Computed values

compound & symmetry & system & functional & remark & result \\
\hline
wurtzite cadmium sulphide & P6$_3$mc & uniaxially strained by +2% along [0001] & PET-OMat-S (machine-learned potential) & - & strain energy 2.038 meV per atom; uniaxial tensile stress (negative in compression) 1.278 GPa \\
CaAu2AgZn2 & P-3m1 & -1% biaxial strain in the (0001) plane & DFT (r2SCAN) & doubtful & strain energy 1.979 meV per atom \\